Calculated properties

| compound | symmetry | system | method | remark | result |
|---|---|---|---|---|---|
| MnGaGe | P4/nmm | Al substituting for Ga, 1 in 8 | HSE06 | - | mean density of states in a window of roughly ±0.4 eV centred on E$_F$ 0.272 states/eV per atom; DOS spin polarization near E$_F$ -2.55 %; net μ$_{spin}$ per cell 30.16 μ_B; maximum site-projected spin moment 4.018 μ_B |
| BaPt$_3$(10$\bar{1}$0) slab | R$\bar{3}$m, #166 | 6.6 Å film | HSE06 | - | calculated band-gap energy 0.00 eV |
| PdGeSe$_4$ | P2/m, #10 | - | rVV10 | - | lattice parameter a 6.088 Å; cell length b 3.730 Å; c-axis lattice parameter 6.448 Å; D$_{calc}$ 5.943 g/cc; average nearest-neighbor distance 2.569 Å; angle β between the conventional lattice vectors a and c 109.2 deg |
| Fe5Si3 | P63/mcm | In substituting for Fe (15-fold site), 1 in 20 | HSE06 | - | mean density of states in a window of roughly ±0.4 eV centred on E$_F$ 0.237 states/eV per atom; DOS spin polarization near E$_F$ -27.27 %; maximum site-projected spin moment 2.748 μ_B |
| SrLaSi4 | I-4m2 | (100) surface, 8.7 Å film | HSE06 | doubtful: it includes the strain energy of another functional's geometry | surface energy σ 0.98 J m-2 |
| CaAg$_2$S$_2$ | P$\bar{3}$m1, #164 | - | N12-SX | - | calculated minimum vertical band gap 1.872 eV |
| ZrPd$_6$Au$_2$(100) slab | C2/m, #12 | 16.8 Å film | PBEsol | - | surface energy σ 1.80 J m-2 |
| TiPd4 | I4/m | (001) surface, 3.8 Å film | PET-OMAD-S (machine-learned potential) | - | surface energy σ 1.86 J m-2 |
| RbKPt2O4 | Amm2 | (010) surface, 11.8 Å film | LDA | doubtful: it includes the strain energy of another functional's geometry | surface energy σ 0.32 J m-2 |
| V2MoO6 | P42/mnm | - | r²SCAN | - | volume per atom 10.0 Å^3/atom |
| ordered In$_{0.5}$Al$_{0.5}$As | Amm2, #38 | Sb at the As position ($\mathrm{Sb_{As}}$) (next to 1 As), 1 in 18 | HSEsol | - | mean density of states in a window of roughly ±0.4 eV centred on E$_F$ 0.280 states/eV per atom |
| Y4HfRh5 | P4/mmm | - | MACE-MPA-0 (machine-learned potential) | - | compression modulus 114 GPa |
| Ta3Nb4Rh | P4/mmm | (110) surface, 6.9 Å film | PBEsol | - | work function φ 4.60 eV |
| BaWO$_4$ | C2/c, #15 | Ni at the W position ($\mathrm{Ni_{W}}$), 1 in 4 | r2SCAN+rVV10 | - | net μ$_{spin}$ per cell 4 μ_B; maximum site-projected spin moment 1.540 μ_B |
| MgY$_3$Ir$_2$ | P4/mmm, #123 | - | PBEsol | - | lowest zone-center optical phonon frequency (negative if imaginary) 62.98 cm-1 |
| Fe$_3$Ni$_3$Pt | I4mm, #107 | - | r²SCAN | - | volume per atom 11.9 Å^3/atom |
| Y3Zr3TaN8 | R-3m | neutral Zr vacancy, 30-atom cell, from the pure elements | r²SCAN | - | formation energy 6.73 eV |
| ordered Mg$_{0.75}$Cd$_{0.25}$Se | P$\bar{4}$3m, #215 | - | r²SCAN | - | lattice parameter a 5.992 Å |
| Sn$_8$C$_4$AsPSe$_2$ | Imm2, #44 | - | HSE06 | doubtful: it includes the strain energy of another functional's geometry | E$_{mix}$ (ref. Sn$_4$C$_2$AsSe and Sn$_4$C$_2$PSe, both P$\bar{6}$m2) 1.423 meV/atom |
| BaAu$_6$Ge | R$\bar{3}$m, #166 | - | r²SCAN | - | mean density of states in a window of roughly ±0.2 eV centred on E$_F$ 0.320 states/eV per atom |
| PdIn$_2$(111) slab | Fm$\bar{3}$m, #225 | 7.3 Å film | r²SCAN | - | average nearest-neighbor distance 2.753 Å; slab thickness d between the centres of the outermost atoms 5.398 Å; minimum interatomic distance 2.746 Å |
| Cd2OS | I-42d | - | r2SCANh | - | volume per atom 20.3 Å^3/atom |
| ordered Sc$_{0.2}$In$_{0.6}$Ga$_{0.2}$N | R3m, #160 | - | B1WC | - | calculated max. energy gap near E$_F$ 1.457 eV; calculated E$_{LUMO}$ − E$_{HOMO}$ 1.457 eV |
| LaPdSb$_2$ | - | slab cut parallel to the (100) plane, about 9 Å thick | optPBE-vdW | - | work function φ 3.92 eV |
| LuVO$_4$ | Cmcm, #63 | Ti at the vanadium position ($\mathrm{Ti_{V}}$), 1 in 6 | PBEsol | - | substitution energy 1.32 eV |
| MnRhTe | F-43m | (110) surface, 8.6 Å film | PBEsol | - | average nearest-neighbor distance 2.540 Å; slab thickness d between the centres of the outermost atoms 6.751 Å; minimum interatomic distance 2.430 Å |
| Mg$_7$In$_2$Ga | P3m1, #156 | neutral Mg vacancy ($\mathrm{V_{Mg}}$) (next to 4 In and 6 Mg), 70-atom cell | PBEsol | - | mean density of states in a window of roughly ±0.4 eV centred on E$_F$ 0.375 states/eV per atom |
| K$_2$IrF$_6$ | P$\bar{3}$m1, #164 | neutral He interstitial ($\mathrm{He_{i}}$), 27-atom cell, from the pure elements | SevenNet-0 (machine-learned potential) | - | formation energy -0.03 eV |
| AgCu$_8$Se$_6$ | R$\bar{3}$, #148 | Te at the Se position ($\mathrm{Te_{Se}}$), 1 in 12 | HSE06 | - | mean density of states in a window of roughly ±0.4 eV centred on E$_F$ 0.398 states/eV per atom |
| Sc4C2SSe | P-6m2 | P substituting for C, 1 in 8 | N12 | - | mean density of states in a window of roughly ±0.4 eV centred on E$_F$ 0.183 states/eV per atom |
| LuCuSi(11$\bar{2}$0) slab | P6$_3$/mmc, #194 | 8.1 Å film | optB88-vdW | - | work function φ 4.09 eV |
| Ca$_2$MgPd$_4$Sb$_3$ | P$\bar{4}$m2, #115 | Cd at the Ca position ($\mathrm{Cd_{Ca}}$), 1 in 8 | PBEsol | - | mean density of states in a window of roughly ±0.4 eV centred on E$_F$ 0.488 states/eV per atom |